- HfWTi3C5 in R3m, V(Ti)^{0} (site 3 of 3), 40-atom cell, chemical potentials of the pure elements: DFT-r2SCAN E_f 9.31 eV
- SrAg6Zn6 in C2/m, neutral Ag interstitial, 26-atom cell, from the pure elements: r2SCAN+SOC E_f 1.86 eV
- Mg2RhIn3 in Pmma, H(i)^{0}, 24-atom cell, chemical potentials of the pure elements: r2SCAN+D3(BJ)-ATM (remark: doubtful: it includes the strain energy of another functional's geometry) E_f 1.10 eV
- Sc3AsS2 in Immm, neutral As interstitial, 30-atom cell, from the pure elements: PET-OMat-S (machine-learned potential) E_f 3.73 eV
- Y2FeC2 in C2/m, V(Y)^{0} (5-fold site), 30-atom cell, chemical potentials of the pure elements: PET-OMat-S (machine-learned potential) E_f 4.10 eV
- LaPtGaN in P4/nmm, V(Pt)^{0}, 32-atom cell, chemical potentials of the pure elements: OFR2 (remark: doubtful: it includes the strain energy of another functional's geometry) E_f 2.33 eV
- MgFe2 in P63/mmc, V(Fe)^{0} (site 2 of 2), magnesium-rich, 36 atoms/cell: PET-OMat-S (machine-learned potential) E_f 1.55 eV
- SrAs in P-6m2, V(Sr)^{0} (site 2 of 2), arsenic-rich, 32 atoms/cell: r2SCAN+D3(BJ) E_f 2.30 eV